Calculated properties

formula	case	functional	remark	ΔE_ads for the molecularly adsorbed state (negative = stable) [eV]
OH-covered m-HfO2(-111) (terminal hydroxyls: 2.3 nm⁻², bridging hydroxyls: 2.3 nm⁻²)	MoO2Cl2 adsorbed on a full inhibitor layer of (dimethylamino)trimethylsilane (bound by SiMe3(NMe2) + H* → SiC3H9* + C2H7N; 3.1 per nm²), less one molecule per cell,, slab cell with a surface area of 1.31 nm²	ωB97M-V//r2SCAN+rVV10	not checked against measurements; the reference layer relaxed to a lower form	-2.09
TiN(111) + 1 ML O (next-layer N sites) + 1/3 ML H (on O)	bis(ethylcyclopentadienyl)ruthenium adsorbed on a full inhibitor layer of 3-hexyne (bound by hexyne + H* → C6H11*; 3.1 per nm²), less one molecule per cell,, slab cell with a surface area of 1.62 nm²	optB88-vdW//r2SCAN+rVV10	not checked against measurements	-0.75